First-principles data

According to DFT (PBEsol), the band of the C-O stretch of O bonded to C and Hf (mixed with the rock of CH3 bonded to C; the lower in wavenumber of 2 such; 2 modes per cell) at the reacting site after the step O-H* + Hf(OiPr)4 → O-Hf(OiPr)3* + iPrOH on α-cristobalite SiO₂(101) slab bearing 4.9 single silanols (≡Si-OH) per square nanometer of surface (1.6 nm² cell) (remark: not checked against measurements; another conformer than in r2SCAN+rVV10; the product may have lower forms) has an infrared intensity (per cell, field normal to the surface) of 200 km/mol.

At the r2SCAN meta-GGA level, Fe on Ga's site next to a vacancy of Ga in wurtzite GaN (P63mc) (net spin 2 μB at charge 0 and 3 μB at charge -1) (remark: the spin is unsure; may be a broken-symmetry spin state; such energies were too low in their lab check) shows a vertical emission energy if radiative (electron capture at charge 0) of 1.05 eV, a vertical photoionization energy (electron release from charge -1) of 1.75 eV, a vertical emission energy if radiative (hole capture at charge -1) of 0.61 eV and a vertical photoionization energy (hole release from charge 0) of 1.32 eV.

According to DFT (PBEsol), cubic Co (cobalt metal) (Fm3̄m, No. 225) (in tension along [111], other stresses relaxed) has a stiffness of the softest long-wavelength acoustic wave (at 7.5% tensile strain) of 45.8 GPa and a stiffness of the softest long-wavelength acoustic wave (at 10% tensile strain) of 33.9 GPa.

At the LAK on r2SCAN geometries level, an In atom (bonded to 5 O at 2.05 to 2.24 Å) in amorphous In-Ga-O with In:Ga = 1:2 (defect-free, quenched sample 6) (remark: such values missed their lab check, which had only other elements; a learned potential made the glass) shows a quadrupole coupling C_Q of ¹¹⁵In of -279 MHz.

At the LAK on r2SCAN geometries level, the Ia-3 phase of In₂O₃ in which selenium substitutes for 6.25% of the indium atoms (1.9×10²¹ dopants per cm³) (periodic array of neutral dopants, site beside 6 O, at the undoped r2SCAN lattice, site symmetry 1, no spin-orbit coupling) (remark: not checked against measurements; another form is close in energy, and other methods may prefer it) shows a Fermi level above the conduction band edge (undoped host with as many electrons in rigid bands) of 1.654 eV and a density of states at the Fermi level (undoped host with as many electrons in rigid bands) of 2.4e+21 per eV per cm³.

At the r2SCAN ΔSCF on r2SCAN+rVV10 geometries level, an O atom (in C3H8AlO2; bonded to C and Al; accepting 2 H bonds from O) of the adsorbed product of the step O-AlMe(OiPr)* + H2O → O-Al(OH)(OiPr)* + CH4 (earlier: AlMe2(OiPr) monomer binds at O-H and loses Me as CH4) on hydroxyl-covered hexagonal La₂O₃(0001) bearing 10.0 OH groups per square nanometer (coverage 0.83 per nm²) (remark: its lab check passed, but had no case like this; one of several forms of this termination; the surface is metastable, as it has a lower form; the product may have lower forms; a little less sure, as it converged slowly) shows a core-level O 1s binding energy (from the vacuum level of the adsorbate-free surface, calibrated to one measured line) of 535.17 eV.

At the LAK on r2SCAN geometries level, an O atom (bonded to 3 In and 1 Ga at 1.94 to 2.31 Å) in amorphous In-Ga-O with In:Ga = 2:1 (defect-free, quenched sample 8) (remark: such values missed their lab check; a learned potential made the glass) shows a quadrupole coupling C_Q of ¹⁷O of 2.59 MHz.

According to rev-vdW-DF2, Mg_Si in ScSi(010) (Sc-terminated, site depth 2.1 Å) (axes c < a < b) has a height of Mg above the clean surface's top atoms of -2.08 Å, a displacement of Mg from the lattice site of 0.01 Å, a distance from Mg to the nearest Si of 2.61 Å, a distance from Mg to the nearest Sc of 2.85 Å, a Bader charge of Mg of 0.31 e and a largest displacement of a host atom of 0.15 Å.

At the RPBE//rev-vdW-DF2 level, the reaction Ir(CH2CHCHCH2)(Cp)* → Ir(Cp)* + CH2CHCHCH2* on Ir(100) (remark: this method puts whole depositions too far uphill) shows a reaction energy (each species adsorbed separately) of -3.98 eV.

At the r2SCAN with HSE06 band edges level, Ru on Ga's site in zinc-blende GaAs (F-43m) (remark: unreliable, as a larger cell changes the relaxation energy greatly) shows a relaxation energy (electron capture at charge +1) of 0.20 eV.

At the r2SCAN on r2SCAN+rVV10 geometries level, the reaction Te-O + HF → Te-F + H-O of one molecule with one Te-O bond in amorphous TeO2 (at the bond with the lowest transition state found) (remark: barely checked against measurements; a learned potential made the glass; probably about 0.2 eV too low, to judge by coupled cluster on molecules; the molecule may have easier ways to react) shows an activation barrier (from the molecule's lowest state beside the bond) of 0.56 eV.

According to r2SCAN meta-GGA, Cr migration by the vacancy mechanism in NbC (Fm-3m) (on Nb's site, paired with a vacancy of Nb) (remark: this method missed its lab check) has an activation energy of diffusion at a fixed vacancy concentration of 4.58 eV.

At the ωB97X-D3(BJ) level, the product complex of the gas-phase protolysis RuOF4 + HN(CH3)2 → RuO(N(CH3)2)F3 + HF (singlet) shows a H-F distance (bond that the reaction forms) of 0.94 Å and a H-F Mayer bond order (bond that the reaction forms) of 0.92.

According to HSE06 hybrid DFT, Hf on the Si site near the interface of HfO₂ on Si(001) (1.3 Å into the Si from interface 2, the lower (001) face of Si against HfO2, at a site bonded to 4 Si) (remark: one site in one model; one charge is only metastable; includes a wider rearrangement of the stack) has a transition level above valence band of Si (0/-1) of 1.16 eV, a transition level below conduction band of Si (0/-1) of -0.03 eV, a transition level above valence band of amorphous HfO2 (0/-1) of 4.01 eV and a transition level below conduction band of amorphous HfO2 (0/-1) of 1.54 eV.

At the HSE06 on r2SCAN geometries level, an In atom (bonded to 5 O; 3.89 Å from the defect) at an O vacancy (charge +2; the missing O was bonded to 1 In and 2 Ga; nearest metals Ga at 2.0 Å, In at 2.6 Å, Zn at 2.8 Å, Ga at 2.8 Å and Ga at 3.2 Å) in low-density non-crystalline InGaZnO₄ (mass density 5.24 g/cm³) (remark: such values missed their lab check, which had only other elements; a learned potential made the glass; includes a lasting rearrangement of the glass) shows a quadrupole coupling C_Q of ¹¹⁵In of 251 MHz.

At the r2SCAN on HSE06 geometries level, S replacing O neighboring In replacing Ga in monoclinic gallium sesquioxide (charge +1, spin 1/2, on the O site with 3 Ga at a mean 1.91 Å and the Ga site with 6 O at a mean 2.00 Å, about C1 symmetry, nucleus: O with 3 Ga at 1.89 to 2.09 Å, 2.39 Å from the atom with the most spin) (remark: this charge is never the stable one; the sign means little, as η is near 1) shows a quadrupole coupling eQVzz/h of ¹⁷O of 4.15 MHz.

At the HSE06 hybrid DFT level, an In vacancy near the interface of HfO2 on In-terminated InAs(001) (1.0 Å into the InAs from interface 2, the lower cation-terminated (001) face of InAs against HfO2, at a site bonded to 2 As + 2 O) (remark: one site in one model; one charge is only metastable; the defect moves or rebonds away from this site; this method missed its lab check) shows a transition level above valence band of InAs (+3/+2) of 0.55 eV, a transition level below conduction band of InAs (+3/+2) of -0.30 eV, a transition level above valence band of amorphous HfO2 (+3/+2) of 2.69 eV, a transition level below conduction band of amorphous HfO2 (+3/+2) of 2.86 eV, a transition level above valence band of InAs (+3/+1) of 0.28 eV and a transition level below conduction band of InAs (+3/+1) of -0.04 eV.

According to PBEsol on r2SCAN geometries, Li replacing Zr in cubic ZrC (zirconium(IV) carbide) (Fm3̄m, No. 225) (remark: not checked against measurements) has a solution energy (against bulk Li and bulk Zr) of 6.31 eV.

At the r2SCAN+rVV10 level, F at an interstitial site in alpha-dibismuth triselenide shows a distance from the F atom to its nearest neighbour, Bi (charge +1) of 2.26 Å.

According to harmonic transition-state theory on optB88-vdW//rev-vdW-DF2, the reaction TiCp2* → Ti(cyclo[CCHCHCHCH])(Cp)* + H* on Si/Ti-terminated Ti5Si3(0001) (remark: the same calculation in rev-vdW-DF2 missed its lab check on barriers; the program warned about an electronic state; an adsorbate's ring lies on the surface, and has nearly left its metal) has a log10 of the backward rate constant in s⁻¹ (300 °C, per site at unit coverages) of -3.8.

According to PBEsol at r2SCAN's lattice, P on C's site next to Ti on Si's site in 4H-SiC (P63mc) (4H polytype, charge +1, C3v symmetry, atom: the defect's P, with 3 Si and 1 Ti as neighbours) has a single-atom (Einstein) wavenumber (stiffest axis, with all other atoms held) of 436 cm-1.

At the PBEsol on r2SCAN+rVV10 geometries level, an unsupported (101) nanosheet comprising 6 cationic layers of t-ZrO₂ (P42/nmc) (indexed on a 3.6 × 3.6 × 5.2 Å cell, bare, doped with 1 N for O and 1 F for O per 45 Å² cell, dopants in the outermost cation layer) (remark: not checked against measurements) shows a solution energy (taking up HF and NH3 and giving off H2O) of 0.815 eV per N and a change on doping in the vacuum-level step (face near the dopants minus far face) of -0.22 eV.

According to r2SCAN meta-GGA, an O atom (bonded to 2 In and 1 Ga; 3.27 Å from the defect) at an O vacancy holding one H (charge +1; as H on metal; the missing O was bonded to 2 In and 1 Ga; nearest metals Ga at 1.8 Å, In at 2.2 Å, In at 2.3 Å, In at 3.6 Å and Ga at 3.7 Å) in amorphous mixed oxide of indium, gallium and zinc in the atomic proportions 3:2:1 (remark: not checked against measurements; a learned potential made the glass; without the cell's charged background, about 0.2 eV higher per unit of positive charge; with the core hole its sign may differ) has an initial-state O 1s binding-energy shift (relative to its element's mean in the defect-free film) of -0.17 eV and an initial-state O 1s binding-energy shift (relative to the same atom without the defect) of 0.23 eV.

According to r2SCAN ΔSCF on r2SCAN+rVV10 geometries, a C atom (in C6H18HfN3; bonded to 3 H and N; one of 6 alike) of the adsorbed product of the step O-H* + Hf(NMe2)4 → O-Hf(NMe2)3* + HNMe2 on AlN(101̄0) fully covered with Al-OH and N-H groups (one OH per top Al, one H per top N) (coverage 1.08 per nm²) (remark: not checked against measurements; the surface is metastable, as it has a lower form; the product may have lower forms) has a core-level C 1s binding-energy shift (relative to C bonded to 3 H and N in gaseous Hf(NMe2)4, a mean over 8 such atoms) of -1.10 eV, an initial-state part of the C 1s shift (relative to C bonded to 3 H and N in gaseous Hf(NMe2)4, a mean over 8 such atoms) of -0.20 eV and a final-state (screening) part of the C 1s shift (relative to C bonded to 3 H and N in gaseous Hf(NMe2)4, a mean over 8 such atoms) of -0.90 eV.